Calculated properties

Crystal & Space group & Case & Functional & Remark & Result \\
\hline
Br₃Cs₂I₃Sn & Fmm2, no. 42 & +1.5% shear, axes [001] and [010] & PET-OMat-S (machine-learned potential) & - & E_strained − E_unstrained 0.148 meV atom⁻¹; shear stress τ 0.068 GPa \\
Ge₄SSe₃ & Pm, no. 6 & under biaxial strain of -2.4% in the (001) plane, other dimensions fixed & rev-vdW-DF2 & - & E_strained − E_unstrained 9.570 meV atom⁻¹; mean in-plane stress (negative in compression) -2.893 GPa \\
AlGa₂N₄Sc & Pm, no. 6 & +1% [010] uniaxial strain & GGA-PBE & - & E_strained − E_unstrained 0.851 meV atom⁻¹; stress along the uniaxial loading direction (positive for tension) 2.304 GPa \\
Mn₃Pt & P4̄m2, no. 115 & (001) plane strained biaxially by -1.5% & SevenNet-0 (machine-learned potential) & doubtful & E_strained − E_unstrained 3.572 meV atom⁻¹; mean in-plane stress (negative in compression) -3.206 GPa \\